Computed values

When LaSH in P$\bar{6}$m2 is calculated with DD-r2SCANH, the computed smallest valence-to-conduction band gap at the same k-point is 3.705 eV.

When Ni$_2$GeS$_4$ in Fd$\bar{3}$m (under biaxial strain of -3% in the (001) plane) is calculated with HSE06 (remark: doubtful: the cells may differ in a second way, such as a distortion that only some of them made, so their differences needn't come from the stated change), the computed smallest valence-to-conduction band gap at the same k-point is 0.512 eV, the total energy per atom referenced to zero strain is -126.7 meV/atom and the half-trace of the in-plane stress tensor (compression negative) is 7.968 GPa.